Crystal & Symmetry & System & Method & Remark & Result \\
\hline
Sn5Ge4Si & R3m & - & r2SCAN-L & - & density of states within about 0.2 eV of the Fermi energy 0.119 states/eV per atom \\
HfTaAlC & P$\bar{6}$m2 & at the lattice parameters of TiTaAlC & SCAN+rVV10 & - & density of states within about 0.2 eV of the Fermi energy 0.290 states/eV per atom \\
ZrTi2AgN (zirconium titanium silver nitride) & P4/mmm, no. 123 & +1% uniaxial strain along [110] & MGGAC & - & density of states within about 0.2 eV of the Fermi energy 0.775 states/eV per atom \\
MnNi$_5$ & P$\bar{6}$m2 & - & revTPSS & - & density of states within about 0.2 eV of the Fermi energy 1.731 states/eV per atom; spin polarisation near the Fermi level -50.00 %; highest spin magnetic moment among all atomic sites 2.253 μB \\
ordered Hf$_{0.5}$Ti$_{0.5}$MoN$_2$ & P2/m & - & r2SCAN & - & density of states within about 0.2 eV of the Fermi energy 0.327 states/eV per atom \\
Pd$_2$CuAl$_3$ & P$\bar{3}$m1 & - & rSCAN & - & density of states within about 0.2 eV of the Fermi energy 0.204 states/eV per atom \\
Ag$_3$In & P6$_3$/mmc & at the lattice parameters of Pd$_3$In & LDA & - & density of states within about 0.2 eV of the Fermi energy 0.272 states/eV per atom \\
hexagonal Pd$_2$Ge & P$\bar{6}$2m & +1% (0001) biaxial strain & r2SCAN+SOC & - & density of states within about 0.2 eV of the Fermi energy 0.236 states/eV per atom; strain energy 1.356 meV/atom; average in-plane stress (tensile positive) 1.326 GPa \\
ordered Mg$_{0.25}$Cd$_{0.75}$ & Pm$\bar{3}$m & at the lattice parameters of MgIn$_3$ & LDA & - & density of states within about 0.2 eV of the Fermi energy 0.400 states/eV per atom; mean Fermi speed 12.39 10⁵ m/s \\
RhCuAl6 & Fm-3m & - & SCAN & doubtful & density of states within about 0.2 eV of the Fermi energy 0.368 states/eV per atom \\
BaCaCdAg & Amm2 & - & WC & - & density of states within about 0.2 eV of the Fermi energy 0.783 states/eV per atom; mean Fermi speed 3.975 10⁵ m/s \\
CaHfSb & P4/nmm & - & rev-vdW-DF2 & - & density of states within about 0.2 eV of the Fermi energy 0.362 states/eV per atom \\
VNi$_2$ & Immm & at the lattice parameters of MoNi$_2$ & PBEsol & - & density of states within about 0.2 eV of the Fermi energy 0.963 states/eV per atom; mean Fermi speed 3.165 10⁵ m/s; direction-averaged ω$_p$ 5.034 eV; direction-averaged ρλ 6.838 10⁻¹⁶ Ω m² \\
Ag2Cu5Al & I4/mmm & - & OFR2 & - & density of states within about 0.2 eV of the Fermi energy 0.263 states/eV per atom \\
Nb4W3Mo2 & P-3m1 & - & HISS & - & density of states within about 0.2 eV of the Fermi energy 0.478 states/eV per atom \\
ordered Ag$_2$ZnIn$_{0.5}$Ga$_{0.5}$ & Cmmm & ε_[001] = +0.75%, uniaxial & r2SCAN & - & density of states within about 0.2 eV of the Fermi energy 0.275 states/eV per atom; strain energy 0.160 meV/atom; uniaxial normal stress (compression negative) 0.397 GPa \\
Ti$_2$VSi$_3$ & Amm2 & +1.6% (100) biaxial strain & PBEsol & - & density of states within about 0.2 eV of the Fermi energy 0.688 states/eV per atom; strain energy 4.155 meV/atom; average in-plane stress (tensile positive) 2.809 GPa \\
MnRh$_2$Al$_3$ & P4/mmm & - & LDA & - & density of states within about 0.2 eV of the Fermi energy 0.499 states/eV per atom; spin polarisation near the Fermi level -66.14 %; highest spin magnetic moment among all atomic sites 1.562 μB \\
VTi3C4 & Cmmm & - & r2SCAN & - & density of states within about 0.2 eV of the Fermi energy 0.299 states/eV per atom \\
TaWCN & P-6m2 & - & TPSS & - & density of states within about 0.2 eV of the Fermi energy 0.176 states/eV per atom \\
MgYIr2Ga2 & P-3m1 & -1% biaxial strain in the (0001) plane & BLYP & - & density of states within about 0.2 eV of the Fermi energy 0.307 states/eV per atom \\
Pt$_3$Ag & P$\bar{6}$m2 & - & r2SCAN & - & density of states within about 0.2 eV of the Fermi energy 0.990 states/eV per atom; mean Fermi speed 4.704 10⁵ m/s; direction-averaged ω$_p$ 7.219 eV; ħω_p,ab 8.099 eV; Drude plasma energy ħω_p along the c axis 5.016 eV; direction-averaged ρλ 6.218 10⁻¹⁶ Ω m² \\
VAgZn$_2$ & P4/mmm & at the lattice parameters of VAgAl$_2$ & r2SCAN & - & density of states within about 0.2 eV of the Fermi energy 0.544 states/eV per atom; mean Fermi speed 4.262 10⁵ m/s; direction-averaged ω$_p$ 4.571 eV; ħω_p,ab 4.803 eV; Drude plasma energy ħω_p along the c axis 4.066 eV; direction-averaged ρλ 12.59 10⁻¹⁶ Ω m² \\
RbSnTe$_2$F & P2$_1$/m, monoclinic & on the lattice of RbSnSe2F & PBEsol & - & density of states within about 0.2 eV of the Fermi energy 0.238 states/eV per atom \\